MgTlBi (space group F-43m) by PET-OMat-S (machine-learned potential) => isotropic shear modulus μ (Hill approximation) 9.71 GPa, polycrystalline Young's modulus (Hill) 26.14 GPa, C11 55.34 GPa, C12 14.77 GPa, C44 5.64 GPa, Voigt-Reuss-Hill Poisson ratio ν_VRH 0.346
ordered Mg0.8Zn0.2Se0.4Te0.6 (space group R3m) by PET-OMat-S (machine-learned potential) => isotropic shear modulus μ (Hill approximation) 13.86 GPa, polycrystalline Young's modulus (Hill) 37.06 GPa, C11 57.68 GPa, C12 27.17 GPa, C13 25.30 GPa, C33 70.20 GPa
Sn2GeSi5 (space group Pmm2) by PBEsol => isotropic shear modulus μ (Hill approximation) 45.09 GPa, polycrystalline Young's modulus (Hill) 112.2 GPa, Voigt-Reuss-Hill Poisson ratio ν_VRH 0.244, Vickers hardness HV from an empirical formula 6.808 GPa, vL (polycrystal) 5.793 km s⁻¹, polycrystalline shear wave velocity 3.370 km s⁻¹
ordered Sr0.5Ca1.5NBr (space group Pm) by PBEsol => isotropic shear modulus μ (Hill approximation) 35.48 GPa, polycrystalline Young's modulus (Hill) 88.24 GPa, highest Gamma-point phonon wavenumber of the calculated cell 438.6 cm⁻¹, enthalpy of mixing ΔH_mix from the R-3m end members Sr2NBr and Ca2NBr 12.24 meV atom⁻¹, Voigt-Reuss-Hill Poisson ratio ν_VRH 0.243, vL (polycrystal) 5.161 km s⁻¹
Sn3NO4F3 (space group R3) by SevenNet-0 (machine-learned potential) => isotropic shear modulus μ (Hill approximation) 6.72 GPa, polycrystalline Young's modulus (Hill) 17.12 GPa, C11 26.33 GPa, C12 10.65 GPa, C13 4.96 GPa, C33 21.49 GPa
CuCoS2 (space group P21/m) by PET-OMat-S (machine-learned potential) => isotropic shear modulus μ (Hill approximation) 35.95 GPa, polycrystalline Young's modulus (Hill) 96.02 GPa, highest Gamma-point phonon wavenumber of the calculated cell 418.8 cm⁻¹, Voigt-Reuss-Hill Poisson ratio ν_VRH 0.335, vL (polycrystal) 5.500 km s⁻¹, polycrystalline shear wave velocity 2.737 km s⁻¹
ordered SnTe0.25Se0.25S1.5 (space group R3m) by PET-OMAD-S (machine-learned potential) => isotropic shear modulus μ (Hill approximation) 24.52 GPa, polycrystalline Young's modulus (Hill) 60.15 GPa, highest Gamma-point phonon wavenumber of the calculated cell 295.7 cm⁻¹, enthalpy of mixing ΔH_mix from the R-3m end members Sn2SeS3 and Sn2TeS3 1.620 meV atom⁻¹, Voigt-Reuss-Hill Poisson ratio ν_VRH 0.227, vL (polycrystal) 3.741 km s⁻¹
Lu2Sn2O7 (space group C2/m) by SevenNet-l3i5 (machine-learned potential) => isotropic shear modulus μ (Hill approximation) 36.19 GPa, polycrystalline Young's modulus (Hill) 98.08 GPa, Voigt-Reuss-Hill Poisson ratio ν_VRH 0.355, vL (polycrystal) 4.909 km s⁻¹, polycrystalline shear wave velocity 2.326 km s⁻¹, Debye temperature from elastic constants 310.6 K
Sr4Cu2N (space group I4/mmm) by PET-OMat-S (machine-learned potential) => isotropic shear modulus μ (Hill approximation) 15.52 GPa, polycrystalline Young's modulus (Hill) 39.88 GPa, C11 60.72 GPa, C12 13.18 GPa, C13 20.98 GPa, C33 46.70 GPa
Ga5C3N (space group P63mc) by PET-MAD-S 1.6 (machine-learned potential) => isotropic shear modulus μ (Hill approximation) 98.53 GPa, polycrystalline Young's modulus (Hill) 242.6 GPa, C11 318.5 GPa, C12 115.7 GPa, C13 62.52 GPa, C33 253.8 GPa
TaNi3 (space group Fmmm) by PET-OMAD-S (machine-learned potential) => isotropic shear modulus μ (Hill approximation) 106.9 GPa, polycrystalline Young's modulus (Hill) 276.8 GPa, C11 325.9 GPa, C12 191.4 GPa, C13 162.8 GPa, C33 335.6 GPa
ordered Cs0.4Na0.6H (space group C2/m) by PBEsol => isotropic shear modulus μ (Hill approximation) 10.02 GPa, polycrystalline Young's modulus (Hill) 24.84 GPa, Voigt-Reuss-Hill Poisson ratio ν_VRH 0.239, vL (polycrystal) 3.211 km s⁻¹, polycrystalline shear wave velocity 1.879 km s⁻¹